crystal  system  functional  remark  ¹¹⁵In NQCC (C_Q) [MHz]
InGaZnO4 (amorphous, quench rate = 270 K/ps)  In atom (bonded to 5 O; to 6 O without the defect; 3.33 Å from the defect) at an O vacancy holding two H (charge +2; as one H on metal and a hydroxyl; the missing O was bonded to 2 In and 2 Zn; nearest metals Zn at 1.7 Å, Zn at 1.9 Å, In at 2.9 Å, In at 3.4 Å and Ga at 3.5 Å)  LAK on r2SCAN geometries  such values missed their lab check, which had only other elements; a learned potential made the glass; includes a lasting rearrangement of the glass  -305